Calculated properties

Q: What does r2SCAN meta-GGA give for an O atom (bonded to 4 In; 3.40 Å from the defect) at an O vacancy (charge +2; the missing O was bonded to 1 In, 1 Ga and 1 Zn; nearest metals In at 2.6 Å, Zn at 2.9 Å and Zn at 3.4 Å) in amorphous InGaZnO4 with a low mass density of 5.24 g cm⁻³ (remark: not checked against measurements; a learned potential made the glass; includes a lasting rearrangement of the glass; without the cell's charged background, about 0.2 eV higher per unit of positive charge; with the core hole its sign may differ)?
A: The initial-state O 1s binding-energy shift (relative to its element's mean in the defect-free film) is 0.34 eV and the initial-state O 1s binding-energy shift (relative to the same atom without the defect) is 0.53 eV.